harmonic transition-state theory on rev-vdW-DF2 predicts that the decomposition of surface-bound HCOOH to surface-bound COOH and H on Ir(111) with 2.9 coadsorbed CH2CHCH2 per nm² (A = 1.03 nm²) (remark: this method missed its lab check on clean surfaces' barriers; any barrier to entering the layer is left out) has a log10 of the reaction probability per collision from the gas (300 °C, if the layer doesn't block it) of -4.7.
r²SCAN predicts that a Ga dangling bond (backed by three N) with added F near the interface of Si3N4 on GaN(1-100) (0.6 Å into the GaN from interface 1) (remark: one site in one model; the site was built around H, so may be tight; a lower structure may be missing; the passivant also bonds to other atoms; not checked against measurements) has a binding energy (positive if bound) relative to a free F atom (charge 0 before and after) of 5.23 eV, a binding energy (positive if bound) relative to a free F atom (Fermi level at mid-gap of GaN) of 3.96 eV and a binding energy (positive if bound) relative to a free F atom (Fermi level at the CBM of GaN) of 5.15 eV.
r2SCAN with HSE06 band edges gives Au on Sc's site in cubic Sc2O3 (space group Ia-3) (on the 24d site with 6 O neighbours at a mean 2.12 Å) (remark: such peaks were too low in GaN) an emission peak if radiative (hole capture at charge -2) of 1.79 eV.
r2SCAN with HSE06 band edges gives substitutional tungsten on the magnesium site in ordered Mg0.5Zn0.5O (space group Pmc21, No. 26) (ordered phase of the alloy) (remark: spin-orbit coupling matters here, and is left out; less sure for a partly filled d or f shell; the host's gap may be too narrow) a transition level above valence band (+2/+1) of 3.46 eV, a transition level below conduction band (+2/+1) of 0.41 eV, a transition level above valence band (+1/0) of 3.84 eV and a transition level below conduction band (+1/0) of 0.02 eV.
HSE06-D3(BJ)//r2SCAN+rVV10 gives the reaction O-BMe2* + NH3 → O-BMe(NH2)* + CH4 (co-reactant's ligand exchange; following O-H* + BMe3 → O-BMe2* + CH4; the grafted B is bonded to one O of the surface) on α-cristobalite SiO2(101) with a single-silanol density of 4.9 nm⁻² (simulation cell of area 1.63 nm²) (remark: not checked against measurements) an adsorption energy before reaction (negative if bound) of -1.03 eV, a reaction energy (from the separated reactants to the separated products) of -1.29 eV, a reaction energy (from the separated reactants to the separated products, at the best site found) of -1.39 eV, a reaction energy (from the separated reactants to the adsorbed products, before desorption) of -1.48 eV and a desorption energy of the gaseous product of 0.20 eV.
r2SCAN+rVV10 gives Nb_6 on clean Ge(100)-p(2×2) with buckled dimers (remark: this method missed its lab check; reactions weren't searched for, so a lower one may exist) an energy of a form that breaks surface bonds, relative to the lowest intact form of -1.55 eV.
optB86b-vdW on r2SCAN geometries gives cobalt diffusing by the vacancy mechanism in IrSi (space group Pnma, No. 62) (Ir-substitutional, in a pair with V_Ir, axes chosen so that c > a > b) (remark: not checked against measurements) a solute-vacancy binding energy (positive if they attract) of 0.04 eV.
r2SCAN-D4//ωB97X-D3(BJ) (ωB97X-V for some structures) predicts that the reactant complex of the gas-phase oxidative addition Ru(cymene) + CH3OH → RuH(cymene)(CH3O) (triplet; cymene: p-cymene) (remark: not checked against measurements) has an enthalpy at 298 K relative to the separated reactants of -73.9 kJ/mol.
harmonic transition-state theory on rev-vdW-DF2 gives the reaction MoH2Cp2* + H* → MoH2(Cp)* + CpH* on Mo(110) precovered with 4.6 H per nm² (A = 1.75 nm²) (remark: this method missed its lab check on clean surfaces' barriers; an adsorbate's ring lies on the surface, and has nearly left its metal; the barrier may be too low, as DFT didn't follow the whole path; DFT didn't follow the whole path; may be too fast, as any rise to the separated fragments isn't counted) a log10 of the forward rate constant in s⁻¹ (200 °C, per site at unit coverages) of -0.5 and a log10 of the forward rate constant in s⁻¹ (300 °C, per site at unit coverages) of 1.9.
HSE predicts that substitutional zinc on the aluminum site adjacent to an interstitial hydrogen atom in AlN (spin state with total moment 0 μB for defect charge 0 and 1 μB for defect charge -1, metastable form of the defect at charge 0) (remark: one charge is never the lowest (negative U)) has a transition level above valence band (0/-1) of 5.21 eV and a transition level below conduction band (0/-1) of 0.39 eV.
r2SCAN on HSE06 geometries gives an interstitial cobalt atom in alpha-Al2O3 (space group R-3c, No. 167) (charge +2, spin 3/2, about Ci symmetry, nucleus: Al with 6 O at 1.83 to 2.03 Å, 3.69 Å from the atom with the most spin, mean of 2 alike) (remark: the isotropic part lacks core polarization) an isotropic ²⁷Al hyperfine coupling a of 1.90 MHz and an axial ²⁷Al hyperfine coupling b (A∥ = a + 2b) of 0.54 MHz.
transition-state theory on r2SCAN+rVV10 predicts that the reaction N2H4(g) + H* → N2H3* + H2(g) (exchange with a surface group; the molecule's H atom bonds to the surface group's H atom, and the rest of the molecule stays on the surface) at a surface Ga atom on otherwise clean GaN(10-10) surface (surface supercell of 1.32 nm²) (remark: not checked against measurements) has a log10 of the rate of crossing the barrier in s⁻¹ (from the gas at 1 Torr, per free site, 700 °C) of 2.3, a log10 of the rate of crossing the barrier in s⁻¹ (from the gas at 1 Torr, per free site, 900 °C) of 2.2, a log10 of the rate of crossing the barrier in s⁻¹ (from the gas at 1 Torr, per free site, 1100 °C) of 2.1, a log10 of the rate constant of crossing the barrier in s⁻¹ (from the adsorbed state, 700 °C) of 3.7, a log10 of the rate constant of crossing the barrier in s⁻¹ (from the adsorbed state, 900 °C) of 5.3 and a log10 of the rate constant of crossing the barrier in s⁻¹ (from the adsorbed state, 1100 °C) of 6.5.